We ran HSE06 hybrid DFT on orthorhombic Ba1 S3 Se1 in Pnma and found that its optical permittivity ε_opt is 5.44, its optical index n is 2.33, its birefringence is 0.238, its below-gap reflectance is 0.160 and its electronic polarizability is 18.8 Å³ per formula unit.